First-principles data

ordered Ga<sub>0.25</sub>Al<sub>0.75</sub>As<sub>0.25</sub>P<sub>0.5</sub>Sb<sub>0.25</sub> [Amm2] by LDA+SOC (remark: doubtful: it includes the strain energy of another functional's geometry) -> energy relative to the composition-weighted average of GaAl<sub>3</sub>As<sub>3</sub>Sb and GaAl<sub>3</sub>P<sub>3</sub>Sb in their Amm2 forms -2.910 meV/atom